Simulation summary

Calculations on Ta2W3Mo2 (R-3m) with r2SCAN meta-GGA yield a volume of 16 Å³ per atom.
With DFT (PBEsol), we obtain for SrCuSi3 (I4mm) a density of states within about 0.4 eV of the Fermi level of 0.220 states/eV per atom.
Calculations on Al_i^× in CoPt2Al4 (R-3m) (28-atom supercell, elemental reference states) with r2SCAN meta-GGA yield a defect formation energy of 1.4 eV.
Calculations on Bi_Zn in Sr2ZnS3 (Pnma) (1 out of 8) with DFT (PBEsol) yield a substitution energy of 3.4 eV.
With r²SCAN+D3(BJ), we obtain for Ta_W^× (site 1 of 2) in ordered TaWS2.5Se1.5 (P3m1) (36 atoms per supercell) a density of states within about 0.4 eV of the Fermi level of 0.418 states/eV per atom.
Calculations on the (11-20) surface of MgLaPd4In2 (R-3m) (thickness t = 11.3 Å) with PET-OMAD-S (machine-learned potential) yield a surface energy of 1.0 J/m².
With r2SCAN meta-GGA, we obtain for CaNi4Ga6 (P-6m2) an elastic constant C33 of 196.3 GPa, an elastic constant C44 of 51.60 GPa, a Poisson's ratio (Hill average) of 0.317, a longitudinal speed of sound in a polycrystal of 5.074 km/s, a transverse speed of sound in a polycrystal of 2.629 km/s and an elastic Debye temperature of 358.0 K.
Calculations on Zn_Cu^× (next to 6 Cu, 5 La and 1 Zn) in La3Cu8Zn (P3m1) (36 atoms per supercell) with r2SCAN meta-GGA yield a density of states within about 0.4 eV of the Fermi level of 0.535 states/eV per atom.
With r2SCAN meta-GGA, we obtain for Vac_Fe^× in MoFeRhNi (I-4m2) (36 atoms per supercell) a mean outward shift of the defect site's first shell of neighbours of -0.032 Å and a largest shift of a host atom of 0.086 Å.
Calculations on the (11-20) surface of LiBaP (P6_3/mmc) (thickness t = 6.7 Å) with vdW-DF3-opt2 yield an ionization potential of 3.3 eV.
With DFT (PBEsol), we obtain for Y3AlN (Pm-3m) a density of states within about 0.4 eV of the Fermi level of 0.379 states/eV per atom.
Calculations on KLi2AcBi2 (P-3m1) with HSEsol yield a calculated band gap of 1.0 eV.
With PET-OMat-S (machine-learned potential), we obtain for the (11-20) surface of TiVN (P3m1) (4.3 Å film) a surface energy of 2.6 J/m².
Calculations on P_O in wurtzite BeO (P6_3mc) (dopant: P, 6.25%) with DFT-LDA yield a net spin moment of the cell of 1 μB and a largest spin moment on one atom of 0.232 μB.
Calculations on ordered Mg0.25Zn0.25Hg0.5Te (Fmm2) with r2SCAN meta-GGA yield a calculated band gap of 0.8 eV.
Calculations on Sr_i^× in SrSe2 (C2/c) (24 atoms per supercell) with r2SCAN meta-GGA yield a calculated gap between filled and empty levels of 0.000 eV.
Calculations on a neutral O vacancy (site 3 of 4) in BaPbZr2O6 (Cm) (30-atom cell) with optB88-vdW yield a calculated widest gap near the Fermi level of 1.701 eV and a calculated gap between filled and empty levels of 1.465 eV.
With PBEsol+D4, we obtain for UBiTe (P4/nmm) a density of states within about 0.2 eV of the Fermi level of 2.542 states/eV per atom, a spin polarisation near the Fermi level of 89.58 % and a largest spin moment on one atom of 2.428 μB.
With r2SCAN meta-GGA, we obtain for SrCaH2B5O10Cl (P1) a lattice constant a of 6.394 Å, a lattice constant b of 6.462 Å and a lattice constant c of 6.601 Å.
With optB86b-vdW, we obtain for a film, in (110) orientation, of BeSnSb2 (≈11-Å-thick layer with the outermost Sb substituted by As, indices in the ordered crystal's lattice basis) an electron affinity of 4.8 eV.
Calculations on Y4Ir7Ge6 (Im-3m) with PET-OMat-S (machine-learned potential) yield an energy of formation of -0.9 eV per atom.
With MS2, we obtain for Vac_Ac^× in MgAc2O4 (I4/mmm) (35 atoms per supercell) a net spin moment of the cell of 2.986 μB and a largest spin moment on one atom of 0.298 μB.
Calculations on a 2D sheet of ordered In0.75Ga0.25Se (Cm) (2L) with r²SCAN+rVV10 (remark: doubtful) yield an electron affinity of 4.3 eV.
Calculations on the (101) surface of Nb5Te4 (I4/m) (10.3 Å film) with DFT-LDA yield a density of states within about 0.2 eV of the Fermi level of 0.602 states/eV per atom.
With r²SCAN+SOC, we obtain for Ga_W in NbW2MoS8 (Imm2) (1 out of 4) a density of states within about 0.4 eV of the Fermi level of 0.455 states/eV per atom.
Calculations on KBaHgSb (F-43m) with PET-OMat-S (machine-learned potential) yield an energy of formation of -0.7 eV per atom.
With HSE06 hybrid DFT, we obtain for Ta_Y (next to 12 Si) in Y2RhSi3 (P6_3/mmc) (1 out of 8) (remark: doubtful: it includes the strain energy of another functional's geometry) a substitution energy of 2.7 eV.
With MS-PBEl, we obtain for Cs2LiFeCl6 (Fm-3m) (remark: not the ground state; doubtful: it includes the strain energy of another functional's geometry) an energy of formation of -1.5 eV per atom.
With DFT (PBEsol), we obtain for the (001) surface of Hf2Ta3 (C2/m) (thickness t = 5.8 Å) a surface energy of 2.4 J/m².
With DFT-LDA, we obtain for SrZn2GaPb (Fmm2) a density of states within about 0.4 eV of the Fermi level of 0.275 states/eV per atom.
With r²SCAN+D3(BJ), we obtain for Ga substituting for W (next to 6 Se) in TaWSSe3 (P3m1) (1 in 6) a lattice constant a of 3.369 Å, a lattice constant c of 25.58 Å, a mean distance from the doped site to its 6 nearest neighbours of 2.628 Å and a change in volume per atom of 1.549 %.
Calculations on C_i^× in NbIr7 (Fm-3m) (32-atom host supercell, Ir-rich regime) with DFT-LDA (remark: doubtful: it includes the strain energy of another functional's geometry) yield a defect formation energy of 1.5 eV.